We ran r2SCAN ΔSCF on r2SCAN+rVV10 geometries on a C atom (in CHO; bonded to H and O, and to O of the surface) of reacted HCOOH (split into OH (on Zn) and CHO (on O and Zn)) on hydroxylated wurtzite ZnO(0001) (5.6 bridging OH/nm²) (coverage 0.92 × 10¹⁴ cm⁻²) (remark: not checked against measurements; the slab has an unscreened polarization field; other products may be lower) and found that its initial-state contribution to the C 1s core-level shift relative to C bonded to H and 2 O in gaseous HCOOH is -1.42 eV.

We ran r2SCAN ΔSCF on r2SCAN+rVV10 geometries on a C atom (in CH3Al; bonded to 3 H and Al) of reacted AlHMe2 (split into CH3Al (on Co), H (on Co) and CH3 (on Co)) on bare Co(0001) (coverage 1.19 per nm²) (remark: not checked against measurements; other products may be lower) and found that its initial-state part of the C 1s shift (relative to C bonded to 3 H and Al in gaseous AlHMe2, after adding the adsorbate-free surface's work function) is 1.10 eV.

When a C atom (in C4H11NSi; bonded to 3 H and C; 3.3 Å above the adsorbate-free surface's top heavy atom) of reacted SiH3(NEt2) (split into C4H11NSi (on O and Ru) and 2 × H (on Ru)) on Ru(0001), with a quarter layer of O in hcp hollows (2×2) (coverage 0.99 per nm²) is calculated with r2SCAN ΔSCF on r2SCAN+rVV10 geometries (remark: not checked against measurements; other products may be lower), the initial-state part of the C 1s shift (relative to C bonded to 3 H and C in gaseous SiH3(NEt2), after adding the adsorbate-free surface's work function) is 1.24 eV.

When a C atom (in C8H10O2Ru; bonded to 3 H and C; one of 2 alike) of the adsorbed product of the step Ru(dmbd)(CO)3 → Ru(dmbd)(CO)2* + CO* (dmbd = 2,3-dimethylbutadiene) on adsorbate-free Ta (110) facet (coverage 0.81 × 10¹⁴ cm⁻²) is calculated with r2SCAN ΔSCF on r2SCAN+rVV10 geometries (remark: not checked against measurements; the product may have lower forms), the initial-state part of the C 1s shift (relative to C bonded to 3 H and C in gaseous Ru(dmbd)(CO)3, after adding the adsorbate-free surface's work function) is 0.34 eV.